* bare copper (110) substrate, band of the antisymmetric deformation of CH3 bonded to N (4 modes per cell) at the reacting site after the step SiMe3(NMe2) → SiMe3* + NMe2*, 1.1 nm² supercell: r2SCAN+rVV10 (remark: such values missed their lab check in r2SCAN+rVV10; the product may have lower forms) harmonic wavenumber (intensity-weighted mean) 1486 cm-1, harmonic wavenumber with D in place of H 1075 cm-1
* Ge4SeS3 (P-1), C on S's site, an ordered alloy, on the 2i site with 3 Ge neighbours at a mean 2.43 Å: HSE (remark: a charge may not be stable) emission width at 300 K (electron capture at charge -1) 0.30 eV
* amorphous Ga-Zn mixed oxide with a molar Ga-to-Zn ratio of 5:1, O atom (bonded to 2 Ga and 1 Zn; 2.55 Å from the defect) at an O vacancy holding one H (charge +1; as H on metal; the missing O was bonded to 3 Ga and 1 Zn; nearest metals Ga at 1.7 Å, Ga at 2.1 Å, Ga at 2.3 Å, Zn at 2.8 Å and Ga at 3.5 Å): LAK on r2SCAN geometries (remark: such values missed their lab check; a learned potential made the glass) quadrupole coupling C_Q of ¹⁷O 4.54 MHz
* amorphous mixed oxide of indium, gallium and zinc in the atomic proportions 1:3:6, O atom (neighbours Ga at 1.82 Å (which has 4 O), Ga at 1.95 Å (5 O), In at 2.12 Å (6 O)), quenched sample no. 6, free of defects, convolved with a 1 eV broadening function, energies calibrated on the observed peak of ZnO: r2SCAN with a full core hole (remark: such values missed their lab check; a learned potential made the glass) onset of the O K-edge absorption (where the cross-section reaches 0.25 Mb) 532.47 eV, centroid of the O K-edge absorption (over 528 to 548 eV) 538.73 eV, peak energy of the O K-edge absorption (1st of 3 peaks) 534.9 eV, peak energy of the O K-edge absorption (2nd of 3 peaks) 539.7 eV, peak energy of the O K-edge absorption (3rd of 3 peaks) 543.6 eV
* bare monoclinic ZrO2(-111), surface Zr atom (bonded to 6 O and H, and to C of the adsorbate; 1.5 Å below the adsorbate-free surface's top heavy atom) beside intact adsorbed Zr(NEtMe)4, coverage 0.75 per nm²: HSE06 ΔSCF on r2SCAN+rVV10 geometries (remark: its lab check passed, but had no case like this; less sure, as electrons probably drifted into a level that the hole pulls down; less sure for a transition metal in a compound) core-level Zr 3d5/2 binding-energy shift (relative to the substrate's own line) -0.04 eV
* H_i defect in amorphous In-W-Zn oxide, cation ratio In:W:Zn = 3:1:2: r²SCAN (remark: a learned potential made the glass; not checked against measurements; the RPA puts such levels lower in energy; single trapped electrons weren't searched, and may be lower in hybrids) standard deviation over sites of the transition level (+1/-1) 0.24 eV, standard deviation over sites of the transition level (+1/-1, after any downhill hop at each charge) 0.24 eV, standard deviation over sites of the transition level (+1/-1, counting only the hydride at -1) 0.22 eV
* amorphous mixed oxide of indium, gallium and zinc in the atomic proportions 2:1:3, O atom (neighbours Ga at 1.87 Å (which has 4 O), Ga at 1.92 Å (4 O), Zn at 2.00 Å (4 O); 1.8 Å from the defect) at an O vacancy (charge +2; the missing O was bonded to 1 In, 1 Ga and 2 Zn; nearest metals Zn at 2.2 Å, Ga at 2.3 Å, Zn at 2.4 Å, In at 2.6 Å and Zn at 3.4 Å): LAK with a full core hole on r2SCAN geometries (remark: such values missed their lab check; a learned potential made the glass) shift of the onset of the O K-edge absorption (relative to the same atom without the defect) -0.12 eV, shift of the centroid of the O K-edge absorption (relative to the same atom without the defect) -0.44 eV
* bixbyite In2O3 (Ia-3), nitrogen-for-oxygen substitution complexed with a gallium-for-indium substitution (N_{O}–Ga_{In}), charge +3, spin 1, on the In site with 6 O at a mean 2.19 Å, about C1 symmetry, nucleus: N with 1 O at 1.25 Å and 1 Ga at 2.06 Å, part of the defect and with the most spin: PBEsol on HSE06 geometries (remark: the ground state is unsure) isotropic ¹⁴N hyperfine coupling a 12.4 MHz, axial ¹⁴N hyperfine coupling b (A∥ = a + 2b) -14.4 MHz, quadrupole coupling eQVzz/h of ¹⁴N 1.88 MHz, net spin on the atom (in its Voronoi cell) 1.064 electrons
* otherwise H-covered Si(110), band of the bend of SiH bonded to three Si (4 modes per cell) beside the reacting site before the step PH3(g) → PH2* + H* (at two bonded surface atoms (bare Ge and bare Ge)), 1.3 nm² cell: rev-vdW-DF2 (remark: not checked against measurements) infrared intensity (per cell, field normal to the surface) 1.6 km/mol
* surface reaction SiBr4_ads → SiBr3_ads + Br_ads on single-crystal Mo(111): harmonic transition-state theory on RPBE//rev-vdW-DF2 (remark: it probably has a faster way to split; no saddle, as the path falls straight to the products; a reactant or product has no intact minimum; further bonds break past the saddle) log10 of the backward rate constant in s⁻¹ (300 °C, per site at unit coverages) -17.7
* Rh(CO) adsorbed on Al/Rh-terminated RhAl(110) precovered with 11.9 Al per nm², 1.01 nm² cell: optB88-vdW//rev-vdW-DF2 (remark: the same calculation in rev-vdW-DF2 missed its lab check on clean surfaces) formation energy (against Rh(s), CH4(g), H2O(g) and H2(g)) -0.33 eV, change in adsorption energy from the clean surface (positive if weaker) -1.90 eV
* Cu_Si–H complex near the Si(001)/SiO2 interface, d_int = 3.6 Å (in Si, from interface #1): HSE (remark: one site in one model) net spin moment (charge state -2) 0.00 μB
* hexagonal GaN, interstitial lithium atom complexed with an iron-for-gallium substitution (Li_{i}–Fe_{Ga}), charge +1, spin 5/2, about Cs symmetry, nucleus: Ga with 4 N at 1.94 to 1.95 Å, 3.19 Å from the atom with the most spin: r2SCAN on HSE06 geometries quadrupole coupling eQVzz/h of ⁶⁹Ga -1.13 MHz, net spin on the atom (in its Voronoi cell) 0.011 electrons
* reaction Ti(CH3)2Cp2(g) + 11 AlH3(N(CH3)3)(g) → Al3Ti(s) + AlCp(g) + 7 AlH2(CH3)(g) + 11 N(CH3)3(g) + 9/2 H2(g): CCSD(T) with measured sublimation enthalpies and rev-vdW-DF2's formation energy of the solid reaction enthalpy at 298 K 6.12 eV
* low-cristobalite SiO2(101) carrying 4.9 single (Q³) SiOH groups per 100 Å², reaction O-H* + Si(OEt)4 + H2O → O-Si(OEt)3* + EtOH + H2O (first ligand exchange), 1.63 nm² surface cell: r2SCAN+rVV10 highest occupied level of the slab (after the step, with any gaseous product gone, relative to vacuum) -7.07 eV, lowest unoccupied level of the slab (after the step, with any gaseous product gone, relative to vacuum) -0.90 eV, change in the cell's outward dipole (after the step, with any gaseous product gone, from the surface before the step) 0.62 e Å
* B1-phase GaN with Fe occupying 8.33% of cation sites, fully relaxed Ga44Fe4N48 supercell, one special quasi-random structure: r²SCAN (remark: not checked against measurements; an electronic state is unsure) lattice constant a 4.224 Å
* NH2OH + GeH2(SiH3)2 → GeH(ONH2)(SiH3)2 + H2 (in water), 1 mol dm⁻³ in pure water, undissociated forms, no explicit solvent: DLPNO-CCSD(T)/CBS//B3LYP-D4 plus ωB97M-V/SMD solvation (remark: checked against only a few measurements) Gibbs energy of reaction at 25 °C 17.7 kJ/mol
* Hf0.5Zr0.5O2:Ba (Pca2₁, 3.12% cation-site substitution, 1.56% of O sites vacant for charge balance), Zr16Hf15BaO63 SQS supercell, one configuration, matched to the polar phase's (001) plane at +3% biaxial strain, own lowest-energy orientation: r2SCAN+rVV10 (remark: not checked against measurements) energy relative to the polar Pca21 film -27.0 meV per formula unit
* 2H-WS2 (P63/mmc), sulfur vacancy complexed with a niobium-for-tungsten substitution (V_{S}–Nb_{W}), 2H polytype, at the measured lattice, charge -1, atom: S with 2 W at 2.37 Å and 1 Nb at 2.42 Å, 2.4 Å from the defect: r²SCAN Bader charge of S (ground state) -0.75 e, change in the Bader charge of S (from the perfect crystal) -0.07 e
* reaction Zr(CH3O)(MeCp)2(CH3)* → Zr(MeCp)2(CH3)* + CH3O* on Al-terminated D023-ZrAl3(110): harmonic transition-state theory on RPBE//rev-vdW-DF2 (remark: the barrier may be too low, as DFT didn't follow the whole path; the reactant is unbound in this method, so this means little) log10 of the forward rate constant in s⁻¹ (200 °C) 4.9, log10 of the forward rate constant in s⁻¹ (300 °C) 6.2, log10 of the forward rate constant in s⁻¹ (400 °C) 7.2
* 4H-SiC (P63mc), interstitial gold atom (Au_{i}), 4H polytype, charge +1, on the Si site with 4 C at 1.89 to 1.90 Å, atom: Si with 4 C at 1.83 to 1.95 Å, 1 Au at 2.27 Å and 5 Si at 2.41 to 2.56 Å, part of the defect: PBEsol ΔSCF on r2SCAN geometries (remark: such values missed their lab check; the frozen core may make Si's shifts 10 to 20% too large) core-level Si 2p binding-energy shift (relative to the mean over Si's sites in the perfect crystal) 1.61 eV
* the aqueous oxidation of the Si-C bond of Si(OSiH3)2(OH)-CH3 (a cluster model of a low-k organosilicate) by HO2⁻, 3 further explicit waters, etchant at 1 mol/L, multistep oxidation: LC-ωPBE-D3(BJ)/SMD//B3LYP-D4 (remark: this method missed its lab check; the change with temperature is unreliable) log10 of the Eyring rate per bond in s⁻¹ (80 °C, 1 mol/L of etchant) -11.5
* Cu substituting for Ni at the NiAl(110)/Ta-terminated WC-type TaN(0001) coincidence interface, one solute per 1.51 nm² of interface, lattice-matched at 13:20 surface cells with a 16.1° twist, mismatch strain of 1.5% and -0.6% taken up by TaN: r²SCAN (remark: not checked against measurements; an idealized interface, with no sites tried inside the TaN; the host has moments that may be an artifact; the conductor would break within itself first) free-surface segregation energy from a substitutional site in bulk NiAl (negative if bound) (solute on the TaN fracture surface) 0.21 eV
* layered hexagonal (held flat) ZnO with Li on 4.17% of the cation sites and Al on 4.17% of the cation sites, stress-free, one quasi-random Zn44Li2Al2O48 cell: r2SCAN+rVV10 volume per cation site 22.12 Å³, c/a ratio 1.300
* the reaction SiBr2Cl* → SiBrCl* + Br* on Sc/Si-terminated ScSi(010) (axes c < a < b): optB88-vdW//rev-vdW-DF2 (remark: not checked against measurements) reaction energy (each species adsorbed separately) -1.32 eV
* gaseous MoH2Cl2: ωB97X-D3(BJ) dipole moment 0.39 D
* unsupported 8-cation-layer (101) slab cleaved from ferroelectric o-HfO2 (Pca21), polar axis c, surface O→N exchange of 1 × (3 → 2) per face per 36 Å² cell, ±P faces named from the cut: r2SCAN+rVV10 (remark: not checked against measurements; the film left that phase as it relaxed, and what it became depends on the search; the bare film is only metastable) energy change from the bare film (per 3 O replaced by 2 N, taking up NH3 and giving off H2O, negative if favorable) 4.057 eV
* β-Si3N4, interstitial hydrogen atom complexed with an oxygen-for-nitrogen substitution (H_{i}–O_{N}), N site with Si coordination number 3 and average bond distance 1.73 Å, supercell moment 0 μB for charge +2, 1 μB for charge +1: HISS (remark: one charge is never the lowest (negative U); the pair isn't bound at some charges; the carrier changes its orbital on the way; from an extrapolated curve; such barriers missed their lab check, and real ones can be far lower) classical capture barrier from the configuration-coordinate curves (electron capture at charge +2) 0.02 eV, Marcus capture barrier (electron capture at charge +2) 0.01 eV, Marcus capture barrier (hole capture at charge +1) 0.57 eV
* Si3H8* dissociation into SiH3SiHSiH3* and H* on Si-terminated NbSi2(10-12) with 9.1 preadsorbed Cl atoms per nm², 1.53 nm² surface supercell: harmonic transition-state theory on rev-vdW-DF2 (remark: this method missed its lab check on clean surfaces' barriers; the surface itself rearranges; the layer rearranges into a lower form than its reference; the layer rearranges into a higher form than its reference, and a lower one may exist; the layer has a lower arrangement that the search missed; the barrier may be too high, as the path starts above the reactants' lowest state; the search may have missed a lower arrangement of the layer; may include a further rebuilding of the surface) log10 of the backward rate constant in s⁻¹ (300 °C, per site at unit coverages) -4.0
* SiHCl3 on the (0001) face of hydroxylated hexagonal La2O3 with 10.0 OH/nm², molecular adsorption, coverage 0.83 nm⁻²: ωB97M-V//r2SCAN+rVV10 (remark: not checked against measurements; one of several forms of this termination; the surface is metastable, as it has a lower form; at best metastable, as a reacted form is lower in r2SCAN+rVV10) adsorption energy (negative if bound) -2.19 eV
* the reaction CHOH* → HCO* + H* on Si/Ti-terminated Ti5Si3(0001): r2SCAN+rVV10//rev-vdW-DF2 (remark: the same calculation in rev-vdW-DF2 missed its lab check; run without spin, with rev-vdW-DF2's change with spin added; the program warned about an electronic state) activation barrier from the adsorbed reactant 0.68 eV
* GeSe in the amorphous state, reaction Ge-Se + HF → Ge-F + H-Se of one molecule with one Ge-Se bond, for a representative 2.4 Å Ge–Se bond, attacked Ge coordinated by 2 Se and 2 Ge, leaving Se by 2 Ge, Ge–Se–Ge angle 96°: PBE0-D3(BJ) on r2SCAN+rVV10 geometries (remark: a learned potential made the glass) calculated gap of the cell at Γ (before the molecule comes) 1.97 eV, calculated gap of the cell at Γ (with the molecule beside it, before it reacts) 1.95 eV